According to r2SCAN, Cs₂H₃AsSeO₈ in P-1 has a n(Cs 5p) per atom summed over filled states of 6.0, a centre of gravity of the occupied Cs 5p states with respect to the top of the valence band of -5.27 eV, a n(H 1s) per atom summed over filled states of 0.4, a centre of gravity of the occupied H 1s states with respect to the top of the valence band of -6.63 eV, a n(As 4s) per atom summed over filled states of 0.6 and a centre of gravity of the occupied As 4s states with respect to the top of the valence band of -8.48 eV.
According to r2SCAN, CsNiPu₂S₄ in Cmcm has a n(Cs 5p) per atom summed over filled states of 6.0, a normalized first moment of the occupied Cs 5p projected density of states about EF of -8.90 eV, a n(Ni 3d) per atom summed over filled states of 8.7, a normalized first moment of the occupied Ni 3d projected density of states about EF of -1.86 eV, a n(Pu 6d) per atom summed over filled states of 2.1 and a n(Pu 5f) per atom summed over filled states of 5.4.